DFT results

Q: What does HLE16 give for a sheet of ordered GeS$_{0.25}$Se$_{0.75}$ (Cmc2$_{1}$, no. 36) (number of layers: 1)?
A: The electron effective mass is 0.23 m_0.

Q: What does r²SCAN give for Zn$_{4}$HgSeTe$_{4}$ (Cm, no. 8)?
A: The electron effective mass is 0.09 m_0.

Q: What does r²SCAN give for Ti$_{2}$PbSnO$_{6}$ (I4mm, no. 107) (remark: doubtful)?
A: The electron effective mass is 1.05 m_0.

Task: estimate the MS-B86bl result for Pb4Cd3TeS2Se4 (Cm).
Answer: electron effective mass 0.42 m_0

Q: What does GAM give for GaZn$_{6}$Ag$_{3}$B$_{2}$O$_{12}$ (I222, no. 23)?
A: The electron effective mass is 0.26 m_0.

Task: estimate the r2SCAN+D3(BJ) result for LaBrI$_{2}$ (Cmcm, no. 63).
Answer: electron effective mass 2.01 m_0

Q: What does MS-PBEl give for PbCdSn2Se4 (C2/m)?
A: The electron effective mass is 0.18 m_0.

Q: What does N12 give for PdCsBr$_{3}$ (C2/c, no. 15)?
A: The electron effective mass is 0.90 m_0.

Q: What does r2SCAN+SOC give for Ga2AlP2Sb (Imm2)?
A: The electron effective mass is 0.21 m_0.

Q: What does HISS give for Cu2SiS3 (Imm2)?
A: The electron effective mass is 0.41 m_0.

Q: What does GGA-PBEsol give for Zn$_{3}$Sr$_{2}$BaO$_{6}$ (C2, no. 5)?
A: The electron effective mass is 0.36 m_0.

Task: estimate the TASK result for In$_{2}$GeS (I$\bar{4}$2d, no. 122).
Answer: electron effective mass 0.07 m_0

Task: estimate the rVV10 result for PtSnHfSe$_{6}$ (R3, no. 146) (remark: doubtful: the gap is so narrow that the bands may be inverted).
Answer: electron effective mass 1.13 m_0

Q: What does GGA-PBEsol give for Sr6SeTe5 (C2/m) (remark: doubtful)?
A: The electron effective mass is 0.34 m_0.

Q: What does TASK give for AlCaGeO$_{4}$F (C2/c, no. 15)?
A: The electron effective mass is 0.52 m_0.

Task: estimate the r2SCAN+D3(BJ)-ATM result for In$_{3}$AsSSe$_{2}$ (Pmn2$_{1}$, no. 31).
Answer: electron effective mass 0.13 m_0

Task: estimate the r²SCAN result for TlSbO$_{4}$ (Cmmm, no. 65) (remark: doubtful: the gap is so narrow that the bands may be inverted).
Answer: electron effective mass 0.15 m_0

Q: What does LAK give for high cristobalite (SiO$_{2}$)?
A: The electron effective mass is 0.61 m_0.
In the lab, SiO2 (amorphous) shows an electron mass of 0.5 m_e (film, tunnelling effective mass, thermally grown thin oxide, Fowler-Nordheim tunnelling).

Q: What does TM give for SrAs$_{2}$S$_{6}$ (P$\bar{3}$1m, no. 162)?
A: The electron effective mass is 0.46 m_0.

Q: What does r²SCAN give for In$_{3}$Lu$_{3}$Te$_{5}$Se (Cm, no. 8) (remark: doubtful)?
A: The electron effective mass is 0.68 m_0.

Task: estimate the AM05 result for Tl$_{3}$SeF (P2$_{1}$/m, no. 11).
Answer: electron effective mass 0.27 m_0

Q: What does r²SCAN give for Cu$_{2}$C$_{2}$N$_{2}$SeS (Pm, no. 6)?
A: The electron effective mass is 1.73 m_0.

Q: What does GGA-PBEsol give for La$_{2}$SrS$_{2}$F$_{4}$ (I4/mmm, no. 139)?
A: The electron effective mass is 0.54 m_0.

Task: estimate the HSE12s result for a sheet of RhClI$_{2}$ (C2/m, no. 12) (number of layers: 1) (remark: doubtful).
Answer: electron effective mass 1.90 m_0